First-principles data

formula  space group  case  method  remark  result  observed
Rb₂SiF₆  Fm3̄m, #225  (110) surface, 12.2 Å thick film  DFT (r2SCAN)  -  surface energy 0.21 J/m²  -
chalcopyrite AgInS₂  I4̄2d, #122  (110) surface, 4.1 Å thick film  DFT-PBEsol  -  ionization energy 6.07 eV  -
ordered Mg₀.₅Zn₀.₅O  Cmmm, #65  -  DFT (r2SCAN)  doubtful: it includes the strain energy of another functional's geometry  formation energy -2.21 eV per atom  -
SnCdO₂  -  two-dimensional crystal  hybrid DFT (HSE06)  doubtful  electron affinity 3.53 eV  -
Ga2AlAs2Sb  Pmn21  Ge substituting for Sb, 1 in 4  DFT-PBEsol  doubtful  substitution energy 0.51 eV  -
YSc2In2N5  Imm2  C substituting for N (site 1 of 5), 1 in 15  r2SCAN+D3(BJ)-ATM  -  net spin moment of the cell 1 μB; largest spin moment on one atom 0.479 μB  -
α-HgI₂  P4₂/nmc, #137  -  r2SCAN+D3(BJ)  -  lattice constant a 4.421 Å; lattice constant c 12.56 Å; density 6.145 g/cm³; mean distance to the nearest neighbour 2.828 Å; mean spacing of the layers 6.283 Å  a = 4.37 Å (tetragonal), density = 6.4 g/cm³ (300 K)
ordered Ge₀.₄Si₀.₆  C2/m, #12  P at the Si position (P_{Si}) (next to 4 Ge), 1 of 18 replaced  DFT-PBE  doubtful: it includes the strain energy of another functional's geometry  substitution energy 0.36 eV  -